According to hybrid DFT (HSE06), Ga interstitial near the amorphous Al$_{2}$O$_{3}$/amorphous InGaZn$_{4}$O$_{7}$ interface (0.2 Å into amorphous Al$_{2}$O$_{3}$ from interface 1, bonded to 4 O at charge +3 and to 3 O + 2 Zn at charge +1) (remark: one site in one model) has a total spin moment in charge state +1 of 0.00 μB, a Ga–O bond length, the shortest bond of the Ga atom, in charge state +1 of 1.884 angstrom and an IAO charge of the Ga atom, charge state +1 of 0.25 e.